| Formula | Space group | System | Method | Result | experimental value |
|---|---|---|---|---|---|
| Ba6Mg14NiCu8 | Fm-3m | - | PBE | cell parameter a 14.03 Å | - |
| Ti₄CoNiCu₂ | #99 | +2.4% isotropic strain within the (110) plane | PBE | cell parameter a 3.091 Å; lattice parameter c 12.07 Å; ρ 6.287 g/cm³; mean nearest-neighbor separation 2.539 Å; minimum first-shell distance around Ni 2.510 Å; maximum distance from Ni to its first-shell neighbors 3.109 Å | - |
| Sc₃BSn | #221 | ε_[111] = +1%, uniaxial | PBEsol | cell parameter a 4.609 Å; ρ 4.485 g/cm³; mean nearest-neighbor separation 2.493 Å; minimum first-shell distance around B 2.304 Å; maximum distance from B to its first-shell neighbors 2.304 Å; mean lateral strain ε_lat -0.220 % | unstrained Sc3BSn (antiperovskite, Pm-3m): a = 4.571 Å |
| Nb₃CN₂ | #59 | -2% isotropic strain within the (001) plane | PBE | cell parameter a 3.076 Å; b lattice parameter 4.340 Å; lattice parameter c 9.651 Å; ρ 8.215 g/cm³; mean nearest-neighbor separation 2.174 Å; minimum first-shell distance around C 2.171 Å | - |
| Ba₃ZrTi₂O₉ | #25 | ε_[001] = +1%, uniaxial | r2SCAN | cell parameter a 4.070 Å; b lattice parameter 12.07 Å; lattice parameter c 4.201 Å; ρ 5.977 g/cm³; mean nearest-neighbor separation 2.123 Å; minimum first-shell distance around O 1.823 Å | - |
| SnO2 | C2 | -2% biaxial strain in the (001) plane | PBEsol | cell parameter a 8.523 Å; b lattice parameter 13.85 Å; lattice parameter c 5.830 Å; ρ 3.160 g/cm³; mean nearest-neighbor separation 1.948 Å; minimum first-shell distance around O 1.939 Å | unstrained SnO2 (tetragonal, P42/mnm): density = 6950 kg/m³ (293 K) |
| In2Ga2P3As | R3m | -1.5% uniaxial strain along [0001] | r2SCAN | cell parameter a 4.059 Å; lattice parameter c 39.32 Å; ρ 4.766 g/cm³; mean nearest-neighbor separation 2.426 Å; minimum first-shell distance around In 2.507 Å; maximum distance from In to its first-shell neighbors 2.596 Å | - |
| rutile PdO₂ | - | under an applied pressure of 8 GPa | PBE | cell parameter a 4.514 Å; lattice parameter c 3.182 Å; ρ 7.090 g/cm³; mean nearest-neighbor separation 1.971 Å; minimum first-shell distance around O 1.971 Å; maximum distance from O to its first-shell neighbors 2.006 Å | PdO2 (rutile, P42/mnm) at ambient pressure: a = 4.483, c = 3.101 Å, density = 7.44 g/cm³ (powder, pycnometric) |
| Nb₂WRuO₈ | #35 | - | PBE | cell parameter a 6.898 Å; b lattice parameter 6.951 Å; lattice parameter c 5.751 Å; ρ 7.212 g/cm³; mean nearest-neighbor separation 1.997 Å | - |
| Ga2TeSe | R3m | -1.2% biaxial strain in the (0001) plane | r²SCAN+D3(BJ) | cell parameter a 3.874 Å; lattice parameter c 24.90 Å; ρ 5.326 g/cm³; mean nearest-neighbor separation 2.488 Å; minimum first-shell distance around Se 2.497 Å; maximum distance from Se to its first-shell neighbors 2.497 Å | - |
| SbFeSe₃ | #146 | ε_[11-20] = -0.8%, uniaxial | PBEsol | cell parameter a 6.741 Å; lattice parameter c 16.91 Å; ρ 6.247 g/cm³; mean nearest-neighbor separation 2.479 Å; minimum first-shell distance around Se 2.405 Å; maximum distance from Se to its first-shell neighbors 2.856 Å | - |
| Ge₃Si₈C₃ | #8 | - | PBE | cell parameter a 15.80 Å; b lattice parameter 3.607 Å; lattice parameter c 8.875 Å; ρ 3.422 g/cm³; mean nearest-neighbor separation 2.094 Å; conventional unit cell angle β 113.3 ° | - |